PBEsol ΔSCF on r²SCAN+rVV10 geometries run on bare W(110) surface, Ti atom (in C4H12N2Ti; bonded to 2 N, and to 3 W of the surface) of the adsorbed product of the step Ti(NMe2)3* → Ti(NMe2)2* + NMe2* (earlier: Ti(NMe2)4 dissociates at its bond to NMe2), coverage 0.88 × 10¹⁴ cm⁻² (remark: its lab check passed, but had no case like this; its calibration, in a metal, may not carry over; the product may have lower forms; less sure for a transition metal in a compound) finished: Ti 2p3/2 binding energy (referenced to the Fermi level, calibrated to one measured line) = 454.03 eV
rev-vdW-DF2 run on clean TiC(100) surface, ordered monolayer of the carboxylic acid C13H26O2 (R-COOH → RCOO* + ½ H2, R = dodecyl), molecules packed at 4.29 per nm², 2 to a cell (remark: this kind of calculation missed its lab check) finished: height of the monolayer's topmost atom above that of the uncoated surface, excluding hydrogen atoms = 14.6 Å
r²SCAN+rVV10 run on α-cristobalite SiO2(101) with 4.9 single silanols per nm², surface O atom (bonded to H and Si, and to La of the adsorbate; donating an H bond to O; 0.1 Å above the adsorbate-free surface's top heavy atom) beside intact adsorbed La(iPrCp)3, coverage 0.61 per nm² finished: d_O-H = 0.97 Å, d_O-Si = 1.65 Å, O–La bond length to the adsorbate = 2.66 Å, H···A contact length of the donated hydrogen bond (A = O) = 2.24 Å
PBEsol run on strontium difluoride (Fm-3m, cubic), CaF2 prototype, tensile axis ∥ [100], all other σ_ij = 0 finished: true axial stress σ_t under 1% tensile strain = 0.98 GPa, true axial stress σ_t under 2.5% tensile strain = 2.49 GPa, true axial stress σ_t under 5% tensile strain = 4.97 GPa, true axial stress σ_t under 7.5% tensile strain = 7.44 GPa, true axial stress σ_t under 10% tensile strain = 9.92 GPa, true axial stress σ_t under 12.5% tensile strain = 12.4 GPa
r²SCAN ΔSCF on r²SCAN+rVV10 geometries run on hydroxylated monoclinic HfO2(-111), with 2.3 terminal OH and 2.3 bridging OH per nm², surface Hf atom (bonded to 6 O, and to O of the adsorbate; 1.5 Å below the adsorbate-free surface's top heavy atom) beside the adsorbed product of the step O-HfBr3* + H2O → O-HfBr2(OH)* + HBr (earlier: HfBr4 binds at O-H and loses Br as HBr), coverage 0.76 per nm² (remark: its lab check passed, but had no case like this; its calibration, in a metal, may not carry over; the product may have lower forms; less sure for a transition metal in a compound) finished: E_B(Hf 4f7/2) (adsorbate-free surface E_vac = 0, calibrated to one experimental line) = 21.50 eV
r2SCAN run on elemental ruthenium (P63/mmc, hexagonal), free-standing 0.68 nm thick (11-20) film, 5 layers of atoms, upper face decorated with ordered chlorine adatoms (5 nm⁻²), J ∥ [1-100], T = 300 K (remark: not checked against measurements; magnetic here, unlike the bulk, perhaps spuriously; functionals differ widely on its moments) finished: width-normalised ballistic conductance for a chemical potential shift of -0.2 eV = 5.92 G₀/nm, width-normalised ballistic conductance for a chemical potential shift of -0.1 eV = 6.16 G₀/nm, width-normalised ballistic conductance for a chemical potential shift of +0.1 eV = 5.12 G₀/nm, width-normalised ballistic conductance for a chemical potential shift of +0.2 eV = 4.89 G₀/nm
r2SCAN run on β-Ga2O3 (C2/m), Ce on Ga's site, octahedral Ga site, charge +1 finished: Ce–O distance to the 3 nearest O neighbors = 2.15 Å, harmonic cerium–oxygen stretch constant for the 3 closest oxygen atoms = 9.4 eV/Å², Ce–O distance (4th nearest O atom) = 2.27 Å, Ce–O stretching force constant for the 4th nearest O atom = 5.8 eV/Å², cerium–oxygen separation for the 5th to 6th closest neighbouring oxygen atoms = 2.32 Å, Ce–O stretching force constant for the 5th to 6th nearest O atoms = 4.5 eV/Å²
optB86b-vdW run on parallel-stacked bilayer WSi2N4 (AbBcBbA BcCaCcB), compressive normal stress of 8 GPa across the layers, letters run bottom to top, capital letters denote anions (remark: not checked against measurements) finished: interlayer spacing d (between the facing atomic planes) = 2.575 Å, Δφ (electrostatic potential in vacuum, above minus below) = 369.0 mV, rigid-layer shear (C) mode frequency = 26.9 cm⁻¹, interlayer breathing frequency ω_LB in the rigid-layer model = 52.5 cm⁻¹, mean on-site electrostatic potential of the top layer with respect to that of the bottom layer = 360.1 mV
r²SCAN+rVV10 run on β-Si3N4(0001) surface terminated with 6.0 NH2 and 6.0 NH per nm², band of the less bonded N-H stretch of hydrogen-bonded NH2 bonded to Hf and Si (one mode per cell) at the reacting site after the step N-H* + HfCl4 → N-HfCl3* + HCl, cell covering 1.5 square nanometres (remark: such values missed their lab check in r2SCAN+rVV10; the product may have lower forms) finished: harmonic wavenumber = 3473 cm⁻¹, harmonic wavenumber with deuterium substituted for hydrogen = 2543 cm⁻¹
r2SCAN run on Pca2₁ ZrO2 with Ba on 3.12% and Nb on 6.25% of the cation sites, unstressed, a single quasi-random Zr29Nb2BaO64 supercell, uniform P reversal in which polar and spacer layers trade places (remark: the same calculation in r2SCAN+rVV10 missed its lab check; real films switch at far lower fields) finished: intrinsic E_c from the steepest slope of the path (forward) = 7.9 MV/cm, theoretical intrinsic coercivity from the steepest slope of the polarization-reversal path, backward = 7.3 MV/cm
HSE06 run on polar orthorhombic (Pca21) HfO2 with Ba on 3.12% of the cation sites and Mo on 3.12% of the cation sites, stress-free, one quasi-random Hf30BaMoO64 cell, single domain, axis 1 the long one and 3 along the polarization as counted from fluorite (remark: not checked against measurements) finished: piezoelectric tensor component e31 = -5.10 C/m², piezoelectric tensor component e32 = -2.58 C/m², piezoelectric tensor component e15 = -0.70 C/m², piezoelectric tensor component e24 = 0.49 C/m²
HSE06 on r²SCAN geometries run on amorphous mixed oxide of indium, gallium and zinc in the atomic proportions 4:1:1, O atom (bonded to 3 In; to 4 In without the defect; 2.93 Å from the defect) at an O vacancy with one H 3.2 Å away (charge -1; as H on metal; the missing O was bonded to 2 In, 1 Ga and 1 Zn; the metals nearest to the vacant site are Ga at 1.5 Å, In at 1.9 Å, In at 2.1 Å, Ga at 3.7 Å and In at 3.8 Å) (remark: such values missed their lab check; a learned potential made the glass; it may ionize in a larger cell; metals trap two of the electrons, and in HSE06 such forms are almost never as stable as charge +1; includes a lasting rearrangement of the glass) finished: C_Q(¹⁷O) = 2.91 MHz
PBEsol run on intergranular diffusion of Mg along the Σ5 (310)[001] symmetrical tilt boundary in fcc Rh (remark: the same calculation in r2SCAN missed its lab check) finished: E_m(Mg_Rh–V_Rh) along [1-30] = 1.60 eV, Mg interstitial(cy) migration barrier along [1-30] = 0.99 eV
rev-vdW-DF2 run on AlH3(N(CH3)3) adsorbed on Al-terminated θ-CuAl2(001) precovered with 2.2 hfac per nm², 1.83 nm² cell, hfac: hexafluoroacetylacetonate (remark: this method missed its lab check on clean surfaces; the surface itself rearranges; the layer rearranges into a lower form than its reference; the layer has a lower arrangement that the search missed; the search may have missed a lower arrangement of the layer; the clean surface's cell may differ in width) finished: change in E_ads with respect to the pristine surface (positive = less strongly bound) = -0.27 eV
PBEsol on r²SCAN+rVV10 geometries run on vacuum-separated Hf0.5Zr0.5O2 (001) slab containing 6 cation layers and constructed from the monoclinic structure (space group P21/c), layer-ordered Hf/Zr, (2×1) surface cell, no adsorbates, 2 In on Hf sites with 1 O vacancy per 53 Å² cell, dopants one cation layer below the surface on the face with the lower pre-doping vacuum level (remark: not checked against measurements; includes a lasting rearrangement of the host) finished: incorporation energy per In dopant from C-type In2O3, with monoclinic HfO2 as by-product = 0.634 eV per In, doping-induced change in the vacuum-level step (face with the higher undoped vacuum level minus face with the lower) = -0.32 eV
rev-vdW-DF2 run on La2O3(0001) (hexagonal, hydroxylated, 10.0 OH/nm²), band of the symmetric C-H stretch of CH3 bonded to Si (3 modes per cell) at the reacting site after the step O-H* + SiMe3(NMe2) → O-SiMe3* + HNMe2, cell covering 1.2 square nanometres (remark: such values missed their lab check in r2SCAN+rVV10; one of several forms of this termination; the product may have lower forms) finished: intensity-weighted centroid of the harmonic frequencies = 2913 cm⁻¹
r2SCAN run on amorphous mixed oxide of indium, gallium and zinc in the atomic proportions 3:1:1, O atom (bonded to 2 In and 1 Ga; 3.24 Å from the defect) at an O vacancy (charge +2; the missing O was bonded to 4 In; nearest metals In at 2.2 Å, In at 2.4 Å, In at 2.5 Å, In at 2.8 Å and Zn at 3.3 Å) (remark: such values missed their lab check; a learned potential made the glass; includes a lasting rearrangement of the glass) finished: C_Q(¹⁷O) = 3.63 MHz, electric field gradient asymmetry parameter = 0.55
PW6B95-D3(BJ)//ωB97X-D3(BJ) run on ScBr3 + SiH2Cl2 → ScHBr2 + SiHBrCl2 (gas-phase ligand exchange) (remark: not checked against measurements) finished: H(TS) − ΣH(isolated starting reactants) at 298 K for step 1 of 2 on the singlet path = 32.5 kJ/mol
r2SCAN run on tantalum(III) nitride (P-62m, hexagonal), Co diffusing by the vacancy mechanism, at a Ta lattice site with a paired Ta vacancy, rich limits bounded by the pure elements or by spontaneously forming vacancies, no competing compounds included (remark: this method missed its lab check; may not be converged with the cell's size; a lower path may be missing; diffusion in real samples may be far faster) finished: Q with thermal equilibrium vacancies (Ta-rich limit) = 6.56 eV, Q with thermal equilibrium vacancies (N-rich limit) = 3.86 eV
binary-encounter-Bethe (BEB) theory on G0W0 levels//ωB97X-D3(BJ) run on gaseous TeH(NEtMe), name: (ethylmethylamido)hydridotellurium (remark: not checked against measurements) finished: position of the maximum in the electron ionisation cross-section = 66 eV
optB88-vdW//rev-vdW-DF2 run on dissociation of adsorbed CH3OH into adsorbed CH2OH and H on CO-precovered Ir(111) (3.9 CO per nm²), 1.03 nm² of surface per periodic cell (remark: the same calculation in rev-vdW-DF2 missed its lab check on clean surfaces' barriers; any barrier to entering the layer is left out) finished: transition-state energy relative to the gas-phase reactant = 0.36 eV
r²SCAN on HSE06 geometries run on monoclinic ZrO2 (P21/c), N on O's site next to Si on Zr's site, charge 0, spin 1/2, on the O site with 4 Zr at a mean 2.21 Å, about C1 symmetry, nucleus: O with 3 Zr at 2.07 to 2.17 Å, 2.41 Å from the atom with the most spin (remark: this charge is never the stable one) finished: nuclear quadrupole coupling constant of ¹⁷O = -1.08 MHz, Voronoi spin population of the atom = 0.145 electrons
PBEsol run on tetragonal (P42/nmc) HfO2 with Sc on 3.12% of the cation sites and H on 1.56% of the anion sites, stress-free, one quasi-random Hf31ScO63H cell (remark: the same calculation in r2SCAN+rVV10 missed its lab check) finished: energy relative to the polar orthorhombic Pca2_1 phase = 72.3 meV per formula unit
B3LYP-D4/C-PCM run on Sn-O hydrolysis TS in water, Sn(OH)F2-OSn(OH)3 cluster model of SnO2, 3 further explicit waters, in pure water, hydrolysis; at this point: Sn-O breaks finished: Sn–O_LG distance (LG: leaving group) = 3.107 Å, imaginary frequency magnitude = 60 cm⁻¹
CCSD(T)//ωB97X-D3(BJ) run on the gas-phase ligand exchange TiHI3 + SiH4 → TiH2I2 + SiH3I (remark: not checked against measurements) finished: molar reaction enthalpy Δ_rH at T = 298 K = 129.1 kJ/mol
HSE06 run on cubic Y2O3 (Ia-3), Ca on Y's site next to Zr on Y's site, charge -1, spin 1/2, on the Y site with 6 O at a mean 2.28 Å and the Y site with 6 O at a mean 2.28 Å, about C1 symmetry, nucleus: O with 1 Zr at 2.17 Å, 2 Y at 2.26 to 2.35 Å and 1 Ca at 2.44 Å, 2.17 Å from the atom with the most spin finished: smallest-magnitude principal value of the ¹⁷O hyperfine tensor = -12.5 MHz, ¹⁷O principal hyperfine coupling constant (middle by magnitude) = -12.6 MHz, ¹⁷O principal hyperfine coupling constant (largest in magnitude) = -17.9 MHz, core correction A_1c to the ¹⁷O Fermi-contact hyperfine coupling = 1.00 MHz
HSE06-D3(BJ)//r²SCAN+rVV10 run on clean a-Al2O3 surface, etch step (*Br)(*O)(*OH)2AlBr2 → the surface without it + AlBr3(g) (AlBr3 leaving; once the site has reacted with 3 HBr), at the Al that starts bonded to O at 1.86, O at 1.92, O at 1.96, Br at 2.42, Br at 2.60 and Br at 2.65 Å, whose 1.92 Å bond breaks, whose 1.86 Å bond breaks, whose 1.96 Å bond breaks, 1.11 nm² cell (remark: not checked against measurements; one patch of a glass that a learned potential made; the products lie above the transition state; the saddle covers only part of the step; the saddle may be that of another motion) finished: E_a = 1.10 eV, maximum energy increase from any state to any later state along the reaction path, counting desorption = 2.94 eV
HISS run on a Ga vacancy near the interface of pseudomorphic Al0.5Ga0.5N on GaN(0001), 1.0 Å into the Al0.5Ga0.5N from interface 2, the N face, (000-1), of GaN against Al0.5Ga0.5N, at a site bonded to 4 N, Fermi level at the VBM of GaN, against α-Ga (remark: one site in one model; a broken-symmetry spin state; a hybrid's energy for a metal is a doubtful reference; not checked against measurements) finished: formation energy of the defect with charge q = +1 = 6.80 eV
r²SCAN molecular dynamics run on initially clean Mo(100) with 5.1 Cl atoms added per nm², recoil ejection of MoCl from the surface, collective kick of the MoCl unit (shared ligands in) along the surface normal, outward, 9 Mo–Mo and 1 Cl–Mo bonds to the surface, Mo at −2.12 Å relative to the highest atom, 0.79 nm² cell, 0 K, one 8.187 eV trajectory finished: rise in potential energy 176.04 fs into the simulation = 6.65 eV, rise in potential energy 229.62 fs into the simulation = 6.94 eV
HSE06 at r²SCAN's lattice run on zinc-blende InP (F-43m), Si on In's site next to a vacancy of P, charge 0, Cs symmetry, local vibrational mode: the highest of 6 finished: harmonic vibrational frequency (64-site supercell, single k-point) = 378 cm⁻¹
r2SCAN run on Y-doped polar orthorhombic HfO2 (Pca2₁) with Y on 12.5% of cation sites and charge-compensating vacancies on 3.12% of O sites, (111) layer under equibiaxial strain of +2%, one Hf28Y4O62 special quasi-random cell, domain-wall-free switching with interchange of spacer and polar sublayers (remark: not checked against measurements) finished: energy barrier for polarization reversal = 32.6 meV per formula unit, ΔE(reversed − initial), same dopant site occupancy = 29.8 meV per formula unit, spontaneous polarization P_s (half the switched charge along c) = 35.9 μC/cm²
r2SCAN run on amorphous mixed oxide of indium, gallium and zinc in the atomic proportions 2:3:1, Ga atom (bonded to 4 O; 3.73 Å from the defect) at an O vacancy (charge 0; the missing O was bonded to 1 In and 2 Ga; nearest metals Ga at 1.5 Å, In at 1.9 Å, Ga at 2.4 Å, Ga at 3.3 Å and Ga at 3.7 Å) (remark: such values missed their lab check; a learned potential made the glass) finished: quadrupole interaction constant C_Q of the ⁷¹Ga nucleus = 16.5 MHz, electric field gradient asymmetry parameter = 0.62